Simulation summary

Task: estimate the r2SCAN meta-GGA result for chromium disilicide (CrSi2) (space group P6222) (C40 structure, in tension along [10-10], other stresses relaxed).
Answer: Cr-Si bond length (most elongated bond of this type) under a tensile strain of 12.5% 2.927 angstrom, Cr-Si bond length (most elongated bond of this type) under a tensile strain of 15% 3.019 angstrom, Cr-Si bond length (most elongated bond of this type) under a tensile strain of 16.2% 3.066 angstrom and Cr-Si bond length (most elongated bond of this type) under a tensile strain of 17.5% 3.115 angstrom